Simulation summary

r²SCAN+rVV10 gives AsTe in P-1 an imaginary part of the interband dielectric function at 3 eV of 17 and an imaginary part of the interband dielectric function at 5 eV of 8.7.
r²SCAN+U gives Na₂YVF₈ in Cmmm a ΔE_hull of 73 meV/atom and a density of 3.34 g/cc.
r²SCAN+rVV10 gives Fr₂CrS₂ in Ibam a heat of formation of -1.1 eV atom⁻¹.
r²SCAN+U predicts that Li₅NiOF₅ in P4/mmm has an average volume per atom of 8 Å^3/atom.
r2SCAN gives V5W7 in C2/m an elastic modulus c46 of -2.6 GPa.
r2SCAN predicts that Ba₆IrCu in R-3 has an average volume per atom of 50 Å^3/atom.
r2SCAN gives HfNb₂Mn₃ in P4/mmm an elastic modulus c11 of 397 GPa, an elastic modulus c12 of 102 GPa, an elastic modulus c13 of 105 GPa, an elastic modulus c33 of 391 GPa, an elastic modulus c44 of 65.5 GPa and an elastic modulus c66 of 67.5 GPa.
r2SCAN predicts that PtCu₆Ga₂ in C2/c has a Drude plasma frequency of 5.20 eV, a √⟨v_F²⟩ of 6.59 ×10⁵ m/s, a figure of merit ρ_0λ of 13.0 ×10⁻¹⁶ Ω m², a minimum unscreened plasma frequency of 4.30 eV, a ħω_p (max) of 6.15 eV and a ρλ product along the best axis of 9.83 ×10⁻¹⁶ Ω m².
r²SCAN+rVV10 predicts that AlSeBr7 in Pc has an elastic modulus c46 of 2.6 GPa.
r2SCAN gives La₂CoRu in P2₁/m an elastic modulus c46 of -2.2 GPa.
r2SCAN predicts that CaMn2AsN in Cmcm has a shear modulus of 52.9 GPa, a Young modulus of 128 GPa, a Poisson's coefficient ν of 0.21, a density of 4.98 g/cc, a hydrostatic bulk modulus of 72.6 GPa and an elastic anisotropy (universal index) of 0.24.
r2SCAN predicts that Ta3ZnN in Cmcm has an elastic modulus c11 of 339 GPa, an elastic modulus c12 of 224 GPa, an elastic modulus c13 of 203 GPa, an elastic modulus c22 of 330 GPa, an elastic modulus c23 of 151 GPa and an elastic modulus c33 of 383 GPa.